formula & case & theory & remark & result \\
\hline
a-In-Ga-O (cation ratio In:Ga = 1:5) & O atom (bonded to 1 In and 2 Ga; 3.06 Å from the defect) at interstitial H (charge -1; as H on metal; nearest metals Ga at 1.9 Å, In at 1.9 Å, Ga at 3.0 Å, Ga at 3.2 Å and Ga at 3.5 Å) & r2SCAN meta-GGA & such values missed their lab check; a learned potential made the glass; usually not the lowest form at this charge & NQCC C_Q for ¹⁷O 4.62 MHz; η$_Q$ 0.58 \\
a-In-Zn-O (cation ratio In:Zn = 2:1) & O atom (bonded to 3 In; 3.55 Å from the defect) at interstitial H (charge -1; as H on metal; nearest metals In at 1.8 Å, In at 1.8 Å, In at 3.2 Å, In at 3.5 Å and In at 3.6 Å) & LAK on r2SCAN geometries & such values missed their lab check; a learned potential made the glass; usually not the lowest form at this charge; includes a lasting rearrangement of the glass & NQCC C_Q for ¹⁷O 5.48 MHz \\
In$_2$O$_3$ in the amorphous phase & O atom (bonded to 3 In; 3.28 Å from the defect) at interstitial H (charge +1; as a hydroxyl; nearest metals In at 2.6 Å, In at 2.7 Å, In at 2.7 Å, In at 2.9 Å and In at 2.9 Å) & r2SCAN meta-GGA & such values missed their lab check; a learned potential made the glass & NQCC C_Q for ¹⁷O 2.24 MHz; η$_Q$ 0.74 \\
amorphous In-Zn oxide (In:Zn = 1:5) & O atom (neighbours Zn at 1.91 Å (which has 4 O), Zn at 1.96 Å (4 O), Zn at 2.02 Å (4 O), Zn at 2.02 Å (3 O); 2.6 Å from the defect) at an O vacancy holding one H (charge -1; as H on metal; the missing O was bonded to 4 Zn; nearest metals Zn at 1.7 Å, Zn at 1.8 Å, Zn at 1.9 Å, Zn at 2.1 Å and Zn at 3.2 Å) & r2SCAN meta-GGA & such values missed their lab check; a learned potential made the glass; it may ionize in a larger cell; metals trap two of the electrons, and in HSE06 such forms are almost never as stable as charge +1; the sign means little, as η is near 1 & NQCC C_Q for ¹⁷O 2.41 MHz; η$_Q$ 0.99 \\
a-InGaZnO$_4$ model prepared by cooling at 3 K/ps & O atom (bonded to 2 In and 2 Zn; to 2 In and 1 Zn without the defect; 3.86 Å from the defect) at interstitial H (charge -1; as a hydroxyl; nearest metals Zn at 2.5 Å, In at 2.5 Å, Zn at 2.5 Å, In at 2.6 Å and Zn at 2.6 Å) & HSE06 on r2SCAN geometries & such values missed their lab check; a learned potential made the glass; it may ionize in a larger cell; metals trap two of the electrons, and in HSE06 such forms are almost never as stable as charge +1; includes a lasting rearrangement of the glass & NQCC C_Q for ¹⁷O -3.46 MHz \\
a-Ga-Zn-O (cation ratio Ga:Zn = 2:1) & O atom (bonded to 2 Ga and 1 Zn at 1.82 to 1.89 Å), defect-free, melt-quenched sample 5 & r2SCAN with semicore states & such values missed their lab check; a learned potential made the glass & NQCC C_Q for ¹⁷O 5.29 MHz \\
amorphous indium gallium zinc oxide with an atomic ratio of In:Ga:Zn = 1:4:1 & O atom (bonded to 3 In; 2.74 Å from the defect) at interstitial H (charge +1; as a hydroxyl; nearest metals Ga at 2.2 Å, Zn at 2.4 Å, Ga at 2.7 Å, In at 2.8 Å and In at 2.9 Å) & r2SCAN meta-GGA & such values missed their lab check; a learned potential made the glass & NQCC C_Q for ¹⁷O 5.76 MHz; η$_Q$ 0.40 \\
a-In-Ga-O (cation ratio In:Ga = 3:1) & O atom (of a hydroxyl; neighbours Ga at 1.97 Å (which has 5 O), In at 2.13 Å (4 O), In at 2.60 Å (6 O); H at 0.988 Å; 0.99 Å from the defect) at interstitial H (charge +1; as a hydroxyl; nearest metals Ga at 2.5 Å, In at 2.6 Å, In at 2.9 Å, In at 3.0 Å and In at 3.1 Å) & HSE06 on r2SCAN geometries & such values missed their lab check; a learned potential made the glass; the sign means little, as η is near 1 & NQCC C_Q for ¹⁷O -5.22 MHz; η$_Q$ 0.91 \\
amorphous indium gallium zinc oxide with an atomic ratio of In:Ga:Zn = 5:1:3 & O atom (bonded to 2 In and 2 Zn; to 3 In and 2 Zn without the defect; 3.25 Å from the defect) at interstitial H (charge +1; as a hydroxyl; nearest metals Ga at 2.3 Å, In at 2.5 Å, Ga at 2.8 Å, In at 2.9 Å and Zn at 3.0 Å) & HSE06 on r2SCAN geometries & such values missed their lab check; a learned potential made the glass; includes a lasting rearrangement of the glass; the sign means little, as η is near 1 & NQCC C_Q for ¹⁷O -1.87 MHz \\
a-Ga-Zn-O (cation ratio Ga:Zn = 1:1) & O atom (bonded to 1 Ga and 2 Zn; 2.81 Å from the defect) at interstitial H (charge -1; as a hydroxyl; nearest metals Zn at 2.4 Å, Zn at 2.4 Å, Zn at 2.5 Å, Zn at 2.6 Å and Ga at 2.7 Å) & LAK on r2SCAN geometries & such values missed their lab check; a learned potential made the glass; metals trap two of the electrons; includes a lasting rearrangement of the glass & NQCC C_Q for ¹⁷O 4.61 MHz \\
amorphous indium gallium zinc oxide with an atomic ratio of In:Ga:Zn = 10:1:1 & O atom (bonded to 4 In; 2.58 Å from the defect) at interstitial H (charge +1; as a hydroxyl; nearest metals In at 2.5 Å, In at 2.6 Å, In at 2.6 Å, In at 2.8 Å and In at 3.1 Å) & LAK on r2SCAN geometries & such values missed their lab check; a learned potential made the glass; includes a lasting rearrangement of the glass & NQCC C_Q for ¹⁷O -2.12 MHz \\
a-In-Zn-O (cation ratio In:Zn = 1:3) & O atom (bonded to 1 In and 3 Zn; 3.80 Å from the defect) at an O vacancy (charge 0; the missing O was bonded to 3 In and 1 Zn; nearest metals In at 1.8 Å, In at 2.0 Å, Zn at 2.5 Å, In at 2.7 Å and In at 3.5 Å) & r2SCAN meta-GGA & such values missed their lab check; a learned potential made the glass; it may ionize in a larger cell & NQCC C_Q for ¹⁷O 3.72 MHz; η$_Q$ 0.79 \\
amorphous In-Ga-Zn oxide (In:Ga:Zn = 2:1:2) & O atom (bonded to 3 In and 1 Zn at 1.95 to 2.23 Å), defect-free, quenched sample 7 & r2SCAN with semicore states & such values missed their lab check; a learned potential made the glass & NQCC C_Q for ¹⁷O -1.98 MHz \\
a-Ga-Zn-O (cation ratio Ga:Zn = 5:1) & O atom (bonded to 2 Ga and 1 Zn; 2.87 Å from the defect) at interstitial H (charge -1; as a hydroxyl; nearest metals Zn at 2.5 Å, Ga at 2.5 Å, Zn at 2.6 Å, Ga at 2.8 Å and Ga at 3.0 Å) & HSE06 on r2SCAN geometries & such values missed their lab check; a learned potential made the glass; metals trap two of the electrons & NQCC C_Q for ¹⁷O 5.74 MHz \\
amorphous indium gallium zinc oxide with an atomic ratio of In:Ga:Zn = 1:2:1 & O atom (bonded to 1 In and 2 Ga; 2.46 Å from the defect) at an O vacancy (charge 0; the missing O was bonded to 2 Ga and 1 Zn; nearest metals Zn at 1.6 Å, Ga at 1.7 Å, Ga at 2.3 Å, Ga at 2.8 Å and Zn at 3.7 Å) & r2SCAN meta-GGA & such values missed their lab check; a learned potential made the glass & NQCC C_Q for ¹⁷O 5.16 MHz; η$_Q$ 0.41 \\
a-In-Zn-O (cation ratio In:Zn = 1:2) & O atom (bonded to 2 In and 2 Zn; 2.87 Å from the defect) at an O vacancy with two H 4.1 and 4.2 Å away (charge 0; as two H on metals; the missing O was bonded to 4 In; the metals nearest to the vacant site are In at 2.3 Å, In at 2.6 Å, In at 2.6 Å, In at 2.8 Å and Zn at 3.0 Å) & LAK on r2SCAN geometries & such values missed their lab check; a learned potential made the glass; the sign means little, as η is near 1 & NQCC C_Q for ¹⁷O -2.51 MHz \\
a-Ga-Zn-O (cation ratio Ga:Zn = 1:2) & O atom (bonded to 4 Zn; 3.25 Å from the defect) at an O vacancy (charge 0; the missing O was bonded to 4 Zn; nearest metals Zn at 1.7 Å, Zn at 1.8 Å, Zn at 2.0 Å, Zn at 3.1 Å and Zn at 3.3 Å) & r2SCAN meta-GGA & such values missed their lab check; a learned potential made the glass & NQCC C_Q for ¹⁷O -1.42 MHz; η$_Q$ 0.79 \\
amorphous In-Ga-Zn oxide (In:Ga:Zn = 4:1:1) & O atom (bonded to 2 Ga and 1 Zn; 2.48 Å from the defect) at an O vacancy with one H 4.2 Å away (charge -1; as H on metal; the missing O was bonded to 1 In and 2 Ga; the metals nearest to the vacant site are Zn at 1.7 Å, In at 1.8 Å, In at 2.3 Å, In at 2.4 Å and Ga at 3.5 Å) & HSE06 on r2SCAN geometries & such values missed their lab check; a learned potential made the glass; metals trap two of the electrons, and in HSE06 such forms are almost never as stable as charge +1 & NQCC C_Q for ¹⁷O 5.71 MHz \\
a-In-Ga-O (cation ratio In:Ga = 1:2) & O atom (bonded to 1 In and 2 Ga; 3.64 Å from the defect) at interstitial H (charge +1; as a hydroxyl; nearest metals Ga at 2.3 Å, In at 2.4 Å, In at 2.6 Å, Ga at 2.7 Å and In at 2.9 Å) & LAK on r2SCAN geometries & such values missed their lab check; a learned potential made the glass; the sign means little, as η is near 1 & NQCC C_Q for ¹⁷O 4.22 MHz \\
a-In-Zn-O (cation ratio In:Zn = 5:1) & O atom (bonded to 2 In and 2 Zn; 2.97 Å from the defect) at an O vacancy holding one H (charge -1; as H on metal; the missing O was bonded to 3 In; nearest metals In at 1.7 Å, In at 2.0 Å, In at 2.3 Å, In at 2.9 Å and Zn at 3.4 Å) & HSE06 on r2SCAN geometries & such values missed their lab check; a learned potential made the glass; the structure isn't a minimum in HSE06; it may ionize in a larger cell; metals trap two of the electrons, and in HSE06 such forms are almost never as stable as charge +1 & NQCC C_Q for ¹⁷O 2.49 MHz \\
Ga$_2$O$_3$ in the amorphous phase & O atom (bonded to 3 Ga; 2.45 Å from the defect) (the lower in coupling of 2 such) at interstitial H (charge -1; as a hydroxyl; nearest metals Ga at 2.5 Å, Ga at 2.6 Å, Ga at 3.1 Å, Ga at 3.1 Å and Ga at 3.2 Å) & HSE06 on r2SCAN geometries & such values missed their lab check; a learned potential made the glass; metals trap two of the electrons; includes a lasting rearrangement of the glass & NQCC C_Q for ¹⁷O 6.31 MHz \\
amorphous In-Ga oxide (In:Ga = 2:1) & O atom (bonded to 3 In; to 4 In without the defect; 3.14 Å from the defect) at an O vacancy (charge 0; the missing O was bonded to 2 In and 1 Ga; nearest metals In at 1.7 Å, In at 1.9 Å, Ga at 2.0 Å, In at 3.6 Å and In at 3.8 Å) & r2SCAN meta-GGA & such values missed their lab check; a learned potential made the glass & NQCC C_Q for ¹⁷O -1.77 MHz; η$_Q$ 0.85 \\
amorphous indium gallium zinc oxide with an atomic ratio of In:Ga:Zn = 1:3:2 & O atom (bonded to 1 In, 1 Ga and 1 Zn; 3.15 Å from the defect) at an O vacancy (charge 0; the missing O was bonded to 2 In, 1 Ga and 1 Zn; nearest metals In at 1.8 Å, Zn at 1.9 Å, In at 2.3 Å, Zn at 3.2 Å and Ga at 3.2 Å) & LAK on r2SCAN geometries & such values missed their lab check; a learned potential made the glass; includes a lasting rearrangement of the glass & NQCC C_Q for ¹⁷O 3.66 MHz \\
amorphous Ga-Zn oxide (Ga:Zn = 1:5) & O atom (bonded to 4 Zn; 3.06 Å from the defect) at an O vacancy holding two H (charge +2; as one H on metal and a hydroxyl; the missing O was bonded to 4 Zn; nearest metals Zn at 1.9 Å, Zn at 1.9 Å, Zn at 2.3 Å, Zn at 2.9 Å and Zn at 3.1 Å) & HSE06 on r2SCAN geometries & such values missed their lab check; a learned potential made the glass & NQCC C_Q for ¹⁷O -2.70 MHz \\